Simulation summary

Crystal, Space group, Case, Functional, Result
CuMn2AsSe4, Cm, +1% biaxial strain in the (001) plane, PBEsol, first-shell Mn bond distance (max.) 2.523 Å; lattice strain perpendicular to the (001) planes -1.144 %
In2GaAl2N5, "R3m, rhombohedral", -, PBEsol+D3, theoretical energy band gap 0.82 eV